Computed values

compound; space group; system; functional; remark; result
tetragonal GaCd₃In₄Zr₈; I4/mmm; uniaxially strained by -1% along [001]; DFT-r2SCAN; -; mean lateral strain ε_lat 0.381 %
orthorhombic ordered Ta₀.₅Nb₀.₅W; Pmmm; +3% (001) biaxial strain; SG4; -; atomic volume 17.0 Å³ per atom
BaCaMnO4; I4mm; -; DFT-r2SCAN; -; enthalpy of formation -2.69 eV/atom
tetragonal Mn₂C; I4/mcm; -; PBEsol+SOC; -; net spin moment 0.19 μ_B/atom
tetragonal Cu₄La₂P₃; I-4m2; -; DFT-r2SCAN; -; atomic volume 17.9 Å³ per atom
trigonal InSeBr (indium selenide bromide); P3m1; -; HSE06+D3; -; "theoretical direct band gap 2.653 eV; median energy of optical transitions 6.677 eV"
monoclinic InAuNi₄; C2/m; -; MACE-MPA-0 (machine-learned potential); without LO-TO splitting; top zone-centre optical mode 209 1/cm
hexagonal ordered Si₀.₅Sn₀.₅; P6₃mc; -; DFT-PBEsol; -; bulk modulus B 62 GPa